Simulation summary

At the r2SCAN molecular dynamics level, the recoil ejection of H from the surface of initially bare Cu(111), then modified (added H: 6.1 per nm²) (kick along the outward normal to the H atom, which has 3 H-Cu bonds to the surface and is outermost, 0.66 nm² cell at 0 K) (remark: this method missed its lab check on differences between elements' cohesive energies; from the kinematics of one elastic head-on hit from behind, so not a sputtering threshold) shows a minimum He ion energy to give the threshold recoil of 4.28 eV, a minimum Ne ion energy to give the threshold recoil of 15.2 eV, a minimum Ar ion energy to give the threshold recoil of 28.6 eV, a minimum Kr ion energy to give the threshold recoil of 58.5 eV, a minimum Xe ion energy to give the threshold recoil of 90.9 eV and a minimum electron energy to give the threshold recoil of 1.26 keV.

According to r2SCAN molecular dynamics, the recoil ejection of H from the surface of Si(100)-(2×1), with one H on each dimer atom, then modified (added HCl: 2.5 per nm²) (kick along the outward normal to the H atom, which has 1 H-Si bond to the surface and lies 0.32 Å below the highest atom, 1.18 nm² cell at 0 K) (remark: this method missed its lab check on differences between elements' cohesive energies; from the kinematics of one elastic head-on hit from behind, so not a sputtering threshold) has a minimum He ion energy to give the threshold recoil of 6.32 eV, a minimum Ne ion energy to give the threshold recoil of 22.4 eV, a minimum Ar ion energy to give the threshold recoil of 42.3 eV, a minimum Kr ion energy to give the threshold recoil of 86.5 eV, a minimum Xe ion energy to give the threshold recoil of 134 eV and a minimum electron energy to give the threshold recoil of 1.86 keV.

According to r2SCAN molecular dynamics, the recoil ejection of O from the surface of initially bare TiN(100), then modified (added O: 2.8 per nm²) (kick along the outward normal to the O atom, which has 1 O-Ti bond to the surface and is outermost, 0.71 nm² cell at 0 K) (remark: not checked against measurements; from the kinematics of one elastic head-on hit from behind, so not a sputtering threshold) has a minimum He ion energy to give the threshold recoil of 12.4 eV, a minimum Ne ion energy to give the threshold recoil of 8.04 eV, a minimum Ar ion energy to give the threshold recoil of 9.71 eV, a minimum Kr ion energy to give the threshold recoil of 14.7 eV, a minimum Xe ion energy to give the threshold recoil of 20.5 eV and a minimum electron energy to give the threshold recoil of 54.9 keV.

According to r2SCAN molecular dynamics, the recoil ejection of O from the surface of α-cristobalite SiO2(101) with 4.9 single silanols per nm² (O recoil perpendicular to and away from the surface, site 1.50 Å below the outermost atom, 2 O–Si surface bonds, cell area 1.63 nm², 0 K) (remark: not checked against measurements; from the kinematics of one elastic head-on hit from behind, so not a sputtering threshold) has a minimum He ion energy to give the threshold recoil of 18.5 eV, a minimum Ne ion energy to give the threshold recoil of 12.0 eV, a minimum Ar ion energy to give the threshold recoil of 14.5 eV, a minimum Kr ion energy to give the threshold recoil of 22.0 eV, a minimum Xe ion energy to give the threshold recoil of 30.6 eV and a minimum electron energy to give the threshold recoil of 80.2 keV.